Task: estimate the r2SCAN meta-GGA result for Y incorporated on the Al sublattice next to a vacant Al site in sapphire (Al2O3) (charge state -3) (remark: such values missed their lab check).
Answer: O 1s binding energy shift relative to defect-free bulk in the initial-state approximation (single atom 1.1 Å from the defect centre) -1.36 eV, O 1s binding energy shift relative to defect-free bulk in the initial-state approximation (single atom 1.8 Å from the defect centre) -1.19 eV, O 1s binding energy shift relative to defect-free bulk in the initial-state approximation (single atom 2.0 Å from the defect centre) -1.23 eV, O 1s binding energy shift relative to defect-free bulk in the initial-state approximation (single atom 2.2 Å from the defect centre) -1.14 eV, O 1s binding energy shift relative to defect-free bulk in the initial-state approximation (single atom 2.4 Å from the defect centre) -1.28 eV and O 1s binding energy shift relative to defect-free bulk in the initial-state approximation (single atom 2.7 Å from the defect centre) -1.08 eV

Task: estimate the r2SCAN meta-GGA result for a Zn atom (neighbours O at 1.95, 2.02 and 2.02 Å; H at 1.60 Å; nearest metal Zn at 2.77 Å; 1.6 Å from the defect) at an O vacancy holding one H (charge +1; as H on metal; the missing O was bonded to 1 In and 2 Zn; nearest metals Zn at 1.8 Å, Zn at 1.9 Å, In at 2.4 Å, In at 3.4 Å and Zn at 3.5 Å) in amorphous indium-zinc oxide (1:1 In:Zn) (remark: not checked against measurements; a learned potential made the glass; without the cell's charged background, about 0.2 eV higher per unit of positive charge; with the core hole its sign may differ).
Answer: Zn 1s BE shift (initial state only) vs. mean Zn BE of the defect-free film 0.77 eV and defect-induced initial-state shift in the Zn 1s binding energy of the same atom 1.01 eV

Q: What does HSE06 hybrid DFT give for Nb incorporated on the Hf sublattice next to a vacant O site in monoclinic HfO2 (charge 0, spin 1/2, on the O site with 4 Hf at a mean 2.20 Å, about C1 symmetry, nucleus: Hf with 6 O at 2.02 to 2.26 Å, 3.33 Å from the atom with the most spin) (remark: hardly checked against measurements for such a metal; the isotropic part lacks core polarization)?
A: The smallest-magnitude principal value of the ¹⁷⁷Hf hyperfine tensor is -11.4 MHz, the ¹⁷⁷Hf A-tensor eigenvalue of intermediate magnitude is -12.3 MHz and the principal component of A(¹⁷⁷Hf) with the largest absolute value is -15.5 MHz.

Task: estimate the GGA-PBEsol result for the band of the Si-O stretch of OH bonded to Si (mixed with the bend of OH bonded to Si; motion of the slab's own bonds; the lower in wavenumber of 2 such; 3 modes per cell) at the reacting site before the step O-H* + MoO2Cl2 → O-MoO2Cl* + HCl on Si0.5Ge0.5(100) with OH on the Si atom and H on the Ge atom of every dimer, alternating sides along the row (slab model with a cell area of 1.2 nm²) (remark: one random arrangement of the alloy).
Answer: intensity-weighted mean harmonic frequency 782 cm⁻¹

Task: estimate the PBEsol + SOC + Landauer transport result for the (11-25) twin in WC-type WC (remark: the same calculation in r2SCAN missed its lab check on pure metals' clean boundaries).
Answer: resistance-area product 7.39 fΩ m², mean probability of electron backscattering at the interface 64.9 % and specific Landauer conductance (per unit area) 0.08784 ×10¹⁵ S/m²

Q: What does r2SCAN+rVV10 give for polar orthorhombic (Pca21) ZrO2 with Sc on 3.12% of the cation sites and Cl on 1.56% of the anion sites (stress-free, one quasi-random Zr31ScO63Cl cell, uniform polarization reversal with the polar and spacer layers swapping roles)?
A: The average relative displacement of anions and cations on polarization reversal is 0.554 angstrom and the path-averaged effective charge of an anion is -1.94 e.

Q: What does r2SCAN molecular dynamics give for one impact of a neutral 25 eV Xe atom on initially bare Si(100), with buckled dimers (p(2×2)), after adding 10.2 Cl per nm² (incident along the normal, aimed at a point 0.1 Å from the highest Si atom, on a line that passes 1.85 Å from Cl 1.0 Å above the top and 0.10 Å from Si at the top, slab at 0 K, depths below the host's highest atom, negative above it) (remark: one trajectory, not a mean)?
A: The kinetic energy (KE) of the bombarding particle after 1.3 fs is 25.02 eV, the kinetic energy (KE) of the bombarding particle after 11.6 fs is 24.93 eV, the kinetic energy (KE) of the bombarding particle after 22.3 fs is 24.21 eV, the kinetic energy (KE) of the bombarding particle after 33.5 fs is 21.13 eV, the kinetic energy (KE) of the bombarding particle after 46 fs is 13.50 eV and the kinetic energy (KE) of the bombarding particle after 51.9 fs is 9.01 eV.

Task: estimate the r2SCAN meta-GGA result for an ordered alloy formed by replacing 1 out of every 16 Mo atoms with Li in Mo (space group Im-3m) (Mo15Li (Pm-3m), neutral cell) (remark: good to about 1 Å³).
Answer: solute-induced change in volume ΔV per atom of lithium, referenced to the pure matrix -3.0 Å³

Q: What does PBE0-D3(BJ)/SMD//B3LYP-D4 with no outer waters give for the ligand substitution [VO(H2O)5]²⁺ + H2PO4⁻ ⇄ [VO(H2PO4)(H2O)4]⁺ + H2O in aqueous medium (ligand, in any protonation state: phosphate) (remark: the same calculation in ωB97M-V/SMD missed its lab check; the method's mean absolute error on like measurements is 10.0 log units)?
A: The binding constant expressed as log10 K at 25 °C is 9.9.

Task: estimate the r2SCAN with semicore states result for a Zn atom (bonded to 5 O at 1.94 to 2.31 Å) in amorphous gallium-zinc oxide (1:2 Ga:Zn) (defect-free, melt-quenched sample 3) (remark: such values missed their lab check; a learned potential made the glass; the sign means little, as η is near 1).
Answer: C_Q(⁶⁷Zn) -20.4 MHz

Q: What does r2SCAN-D4/SMD//B3LYP-D4 give for the aqueous cleavage of the Si-O bond of Si(OH)2F-OH by two HF (3 further explicit waters, etchant at 1 mol/L, its parts already together, associative path) (remark: this method missed its lab check)?
A: The largest free energy barrier at 25 °C measured from the reactants or any preceding minimum is 36.7 kJ/mol and the log10 k (Eyring, per bond, k in s⁻¹, 25 °C, 1 M preassociated etchant) is 6.4.

Task: estimate the r2SCAN meta-GGA result for a Zn atom (bonded to 5 O; 2.71 Å from the defect) at interstitial H (charge +1; as a hydroxyl; nearest metals Ga at 2.4 Å, Zn at 2.4 Å, Zn at 2.5 Å, Ga at 2.6 Å and Zn at 2.7 Å) in amorphous gallium-zinc oxide (1:5 Ga:Zn) (remark: not checked against measurements; a learned potential made the glass; without the cell's charged background, about 0.2 eV higher per unit of positive charge; with the core hole its sign may differ).
Answer: Zn 1s BE shift (initial state only) vs. mean Zn BE of the defect-free film -0.20 eV and defect-induced initial-state shift in the Zn 1s binding energy of the same atom 0.17 eV

Task: estimate the rev-vdW-DF2 result for SiClI3* dissociation to SiI3* and Cl* on NiSi(010) with mixed Ni/Si termination (indexed with b < a < c) (remark: this method missed its lab check; it probably has a faster way to split; only an estimate, as no saddle converged; a reactant or product has no intact minimum).
Answer: E_TS − E(gas-phase reactant) -1.54 eV

Q: What does HSE06 on r2SCAN geometries give for Ag substituting for Ge at the 90° Shockley partial in Ge (space group Fd-3m) (Burgers vector 1/6⟨112⟩, line along ⟨110⟩, glide plane (111), core structure: glide set, with the single-period reconstruction, one defect per 16.1 Å of line) (remark: the same calculation in r2SCAN missed its lab check in Si; an electronic state is unsure)?
A: The E_b to the dislocation (E_b > 0 attractive), E_F − E_VBM = 0.04 eV is 1.52 eV and the E_b to the dislocation (E_b > 0 attractive), E_F − E_VBM = 0.61 eV is 1.44 eV.

Task: estimate the optB88-vdW//rev-vdW-DF2 result for CHC-covered Al-terminated Ni2Al3(10-11) (periodic surface cell of 1.21 square nanometres) (remark: not checked against measurements).
Answer: E_f per adsorbate at 0.8 nm⁻² (average, referenced to CH4(g) and H2(g)) 2.59 eV, E_f per adsorbate at 1.7 nm⁻² (average, referenced to CH4(g) and H2(g)) 2.61 eV, E_f per adsorbate at 3.3 nm⁻² (average, referenced to CH4(g) and H2(g)) 2.77 eV, E_f per adsorbate at 4.1 nm⁻² (average, referenced to CH4(g) and H2(g)) 2.80 eV, E_f per adsorbate at 5.8 nm⁻² (average, referenced to CH4(g) and H2(g)) 3.08 eV and E_f per adsorbate at 6.6 nm⁻² (average, referenced to CH4(g) and H2(g)) 3.17 eV

Task: estimate the r2SCAN+rVV10 result for a free-standing (100) film of 6 cation layers cut from body-centred tetragonal (P42/mnm) GaN (indexed on a 5.5 × 5.5 × 3.2 Å cell, 2×1 cell, with 4 H2O taken up on each face per 35 Å² cell) (remark: not checked against measurements; sensitive to the arrangement of H; the k-mesh can miss a band edge).
Answer: ionization energy averaged over both surfaces 4.52 eV, electron affinity referenced to the mean vacuum level of the two surfaces 2.17 eV and calculated bandgap energy (counting any surface states) 2.35 eV